Simulation summary

r2SCAN+rVV10 gives a (100)-oriented CaNi2O5 surface (Pmmn) (thickness t = 5.4 Å) a CBM depth below vacuum of 4.24 eV.
PBEsol predicts that a (001)-oriented F4LiSc surface (I4_1/a) (thickness t = 5.0 Å) has a CBM depth below vacuum of 2.33 eV.
r²SCAN gives double perovskite La2MgO6Zr a ΔHf of -3.60 eV atom⁻¹.
r²SCAN gives Ca substituting for Y (16-fold site) in Y3Ru3Ga8 (C2/m) (1 in 6) an a of 13.16 Å, a cell length b of 9.696 Å, a cell parameter along the c axis of 4.188 Å, a mean distance between the dopant and its 16 nearest neighbours of 3.262 Å and an atomic volume change ΔΩ/Ω0 of 0.611 %.
r²SCAN predicts that Bi4Ca4Cs2KRb (I4mm) has a bulk modulus of 17 GPa.
mBEEF gives P substituting for C in Ti3AlC2 (P63/mmc) (1 in 16) (remark: doubtful: it includes the strain energy of another functional's geometry) a substitution energy E_sub of 1.28 eV.
HSE06 gives YNi4Sb2 (P42/mnm) a DOS within ~0.4 eV of EF of 0.496 states/eV per atom.
MACE-MPA-0 (machine-learned potential) predicts that the point defect Na_Y in beta-O7Si2Y2 (1 out of 6) has a substitution energy E_sub of 8.11 eV.
LDA predicts that the point defect Pb_Ru in TiSi2-type Al2Ru (1 out of 8) (remark: doubtful: it includes the strain energy of another functional's geometry) has a substitution energy E_sub of 6.09 eV.
M06-SX gives the point defect Ru_Si in CN4Si2 (Aea2) (1 out of 8) a computed width of the largest electronic gap close to EF of 2.545 eV and a computed highest occupied to lowest unoccupied eigenvalue gap of 2.545 eV.
SG4 gives Sn substituting for Ga (next to 8 Ga, 2 Mg and 2 Zn) in MgZnGa6 (P4/mmm) (1 in 24) (remark: doubtful: it includes the strain energy of another functional's geometry) a substitution energy E_sub of 0.19 eV.
r²SCAN predicts that a (101) thin film of PtTe (thickness of about 14 Å, with substitution of the outermost Te by O) has a CBM depth below vacuum of 5.33 eV.